DFT results

Task: estimate the HSE06-D3//r2SCAN+rVV10 result for PH3 precursor or reactant on a dried a-SiO2 film surface with strained, exposed Si and 1.4 free OH/nm² (coverage 0.69 per nm², intact) (remark: the same calculation in r2SCAN+rVV10 missed its lab check; one small patch, and a learned potential made the glass; the surface is metastable, as it has a lower form).
Answer: E_ads (negative for stable adsorption) -0.72 eV